DFT results

Formula, Space group, System, Method, Remark, Result
SmCrS3, "Pnma, no. 62", T/K = 600, DFT (r2SCAN), -, frequency below which phonons contribute 50% of κ_L in 100 nm grains 72 1/cm; frequency below which phonons contribute 90% of κ_L in 100 nm grains 218 1/cm
MgPdTeO6, "P-31c, no. 163", -, DFT (r2SCAN), -, static dielectric constant κ 10.4
sodium nickel carbonophosphate, "P21/m, no. 11", -, r2SCAN+U, -, mean on-site interatomic force constant (IFC) for Na 57 N/m; mean on-site interatomic force constant (IFC) for Ni 193 N/m; mean on-site interatomic force constant (IFC) for C 908 N/m; mean on-site interatomic force constant (IFC) for P 1015 N/m; mean on-site interatomic force constant (IFC) for O 358 N/m
orthorhombic gallium sesquiselenide, -, -, r2SCAN + spin-orbit coupling, "The undoped crystal's own electrons and holes change the coefficient by 10 μV/K or more up to 10¹⁸ per cm³ at 900 K, and the second set's often at heavier doping and lower temperature too. Those values hang on the gap, and on giving electrons and holes the same relaxation time. r2SCAN usually makes a gap too narrow. HSE06 gives these bands a gap of 1.61 eV", thermopower of the undoped material at 600 K assuming DOS-proportional scattering -914 μV K⁻¹; thermopower of the undoped material at 900 K assuming DOS-proportional scattering -605 μV K⁻¹